Computed values

Compound, Method, Remark, Result
R-3m NaScO2(0001) on P63/mmc MoS2(0001), r2SCAN+rVV10, -, work of separation 0.419 J/m^2; minimum interfacial distance 2.98 angstrom; interfacial dipole energy -2.34 eV
Au(001)/CuAlO2(01−12) stack, r2SCAN+rVV10, this method failed a lab check: a work of adhesion's change between two substrates, work of separation 1.00 J/m^2; work of adhesion (capped at twice the metal surface energy) 0.998 J/m^2; contact angle 106 degrees
zircon-type HfSiO4(101) deposited on monoclinic HfS3(001), r2SCAN+rVV10 with HSE06 band edges, -, band offset VBM(film) − VBM(substrate) -0.382 eV; band offset CBM(film) − CBM(substrate) 4.97 eV
F-43m GaSb(110) on Fm-3m RbI(110), r2SCAN+rVV10, -, work of separation 0.205 J/m^2; minimum interfacial distance 2.95 angstrom; interfacial dipole energy 1.18 eV
film of tetragonal SnO2(110) on cubic CdSe(110), r2SCAN+rVV10, -, work of separation 0.492 J/m^2; minimum interfacial distance 2.23 angstrom; interfacial dipole energy 0.773 eV
orthorhombic SnS(100) deposited on cubic C(111), r2SCAN+rVV10 with HSE06 band edges, -, band offset VBM(film) − VBM(substrate) 0.955 eV; band offset CBM(film) − CBM(substrate) -3.12 eV
"trigonal SnS2(0001) deposited on cubic SnF3(100), coincidence cell 2", r2SCAN+rVV10 with HSE06 band edges, -, band offset VBM(film) − VBM(substrate) 0.781 eV; band offset CBM(film) − CBM(substrate) -0.907 eV
"film of tetragonal TiAl(101) on tetragonal SnO2(100), coincidence cell 4", r2SCAN+rVV10, this method failed a lab check: work of separation, work of separation 4.00 J/m^2
film of L12-ordered CuAu3(111) on rhombohedral Sb2Te3(0001), r2SCAN+rVV10, this method failed a lab check: work of separation, work of separation 0.828 J/m^2
film of scheelite-type CaWO4(112) on monoclinic YNbO4(22-1), r2SCAN+rVV10, -, work of separation 2.14 J/m^2; minimum interfacial distance 2.34 angstrom; interfacial dipole energy -0.108 eV
Hg0.4375Zn0.5625Te/Hg0.375Cd0.625S0.25Te0.75 on CdTe(001), HSE06+SOC, -, band offset CBM(second layer) − CBM(first layer) -0.293 eV; band offset VBM(first layer) − VBM(second layer) 0.184 eV; calculated band gap of the first layer 0.604 eV; calculated band gap of the second layer 0.495 eV
Fm-3m ScS(100) on Fm-3m YP(100), r2SCAN+rVV10, -, work of separation 0.742 J/m^2; minimum interfacial distance 2.94 angstrom; contact potential difference Φ(film) − Φ(substrate) -1.24 eV